| Formula | Method | Remark | Result |
|---|---|---|---|
| TaSi2(10-10)/Cu3TaSe4(110) junction | r²SCAN+rVV10 | this method failed a lab check: work of separation | work of separation 1.57 J/m² |
| GaSe in bilayer form | r²SCAN+rVV10 | this method failed a lab check: work of separation | work of separation 0.238 J/m² |
| Fd-3m Fe3O4(100) on P4/mmm MnAl(001) | r²SCAN+rVV10 | - | work of separation 1.73 J/m²; shortest distance across 2.07 Å; contact potential 0.07 eV |
| Ag(111) on Ga2O3(010) (β-gallia structure) | r²SCAN+rVV10 | this method failed a lab check: a work of adhesion's change between two substrates | work of separation 1.19 J/m²; work of adhesion (at most twice the metal's surface energy) 1.19 J/m²; contact angle 92 degrees |
| AgInTe2(110)/InGaSb2(112) [zincblende (110)] junction, fit 2 | r²SCAN+rVV10 | - | work of separation 0.94 J/m²; shortest distance across 2.67 Å; interface dipole 0.16 eV |
| TiAl3(101)/NdSb(100) junction | r²SCAN+rVV10 | - | work of separation 1.67 J/m²; shortest distance across 2.60 Å; contact potential 0.51 eV |
| Ag2GeO3(001)/TiS3(10-1) junction | r²SCAN+rVV10 | - | work of separation 0.93 J/m²; shortest distance across 1.91 Å; interface dipole 0.80 eV |
| Al(100)/MgO(100) junction | r²SCAN+rVV10 | this method failed a lab check: work of separation | work of separation 0.55 J/m² |